First-principles data

1. (0 0 1)-oriented SrIrSi surface (P2₁3), 12.9 Å film: HSEsol (remark: doubtful: it includes the strain energy of another functional's geometry) E_surf 1.02 J/m²
2. Ti2Pd5 (P-1): r2SCAN+D3(BJ) average DOS within approximately ±0.4 eV of the Fermi level 0.669 states/eV per atom
3. Cu3Sn (Pm-3m), (311) surface, 10.3 Å film: MS-B86bl work function Φ 4.31 eV
4. Cs₂IrClBr₅ (I4mm): LDA (remark: doubtful: the smearing may have much effect on the result) spin polarization around the Fermi energy -5.95 %, max. atomic spin moment m_s 0.195 Bohr magnetons
5. Fe₃Co₄NiB₄ (Cmm2), neutral nickel on the cobalt site (next to 4 B, 3 Co, 5 Fe and 3 Ni), 36-atom cell, from the pure elements: HSE06 (remark: doubtful: it includes the strain energy of another functional's geometry) E_f -0.06 eV
6. HfSi3O8 (Immm): r2SCAN+rVV10 (remark: doubtful: it includes the strain energy of another functional's geometry) energy relative to the composition-weighted average of HfO₂ and SiO₂ in their P42/mnm forms 171.4 meV/atom
7. (1 1 0)-oriented Hf₂CN surface (P4/nmm), 11.4 Å film: r²SCAN mean NN distance 2.213 Å, vertical distance between the film's topmost and bottommost nuclei 9.309 Å, closest atom–atom distance 2.141 Å
8. SrMnRhGe₂, film, in (100) orientation,, about 8 Å thick, with Ti for the outermost Mn: r²SCAN (remark: doubtful) work function Φ 3.82 eV